| crystal | space group | system | experimental value | functional | remark | result |
|---|---|---|---|---|---|---|
| orthorhombic BeCl2 | No. 72 | in the BeBr2 lattice | - | PBE+D3(BJ) | doubtful | average electron effective mass 0.48 m0 |
| monoclinic ordered PdNiSi0.5Ge1.5 | No. 6 | biaxially strained by +3% in the (001) plane | - | SevenNet-l3i5 (machine-learned potential) | - | E(ε) − E(0) 4.752 meV atom⁻¹; direction-averaged in-plane stress σip (positive for tension) 1.730 GPa |
| rhombohedral YInGa2O6 | No. 146 | - | - | DFT (PBEsol) | - | enthalpy of formation -2.28 eV per atom |
| Si4C3Ge | Pm | -1% biaxial strain in the (001) plane | - | DFT (PBEsol) | - | maximum first-shell Si–neighbour separation r_max 2.276 Å; εzz (z normal to the (001) plane) 0.781 % |
| trigonal ordered ZnSe0.5Te0.5 | No. 156 | - | ZnSe0.5Te0.5 (alloy, F-43m): band gap = 2.3 eV | DFT (LDA) | - | computed smallest valence-to-conduction band gap at the same k-point 0.487 eV |
| orthorhombic Ga4Al2P3Sb3 | No. 25 | - | - | DFT (PBE) | - | total energy with respect to the P-4m2 configuration with 44% unlike-atom pairs -0.123 meV atom⁻¹ |
| zinc-blende CdSe | F-43m | at 4 GPa | CdSe (zincblende, F-43m) at ambient pressure: band gap = 1.7 eV (300 K) | hybrid DFT (HSE06) | - | computed smallest valence-to-conduction band gap at the same k-point 1.398 eV |
| MnP-type PdSn | - | - | a = 6.13 Å (oP8, on the paper's own axes) | DFT (r2SCAN) | - | density 9.579 g cm⁻³; average nearest-neighbour interatomic distance 2.665 Å; unit-cell parameter a 6.102 Å; b 3.940 Å; c-axis lattice parameter 6.493 Å; mean distance between the tin site and the 8 closest atoms 2.876 Å |
| Pb3STe2 | I4/mmm | +2.4% uniaxial strain along [001] | - | PET-MAD-S 1.6 (machine-learned potential) | - | volume per atom 33.0 Å³ per atom |
| rhombohedral ordered Ge0.25Si0.75 | No. 160 | - | - | GFN1-xTB (tight binding) | - | volume per atom 22.5 Å³ per atom |
| chalcopyrite ZnSnAs2 | - | at 3 GPa | - | DFT (PBE) | - | relative change in volume ΔV/V0 -4.879 % |
| trigonal TiCo2Al3 | No. 164 | - | - | DFT (PBE) | - | volume per atom 13.8 Å³ per atom |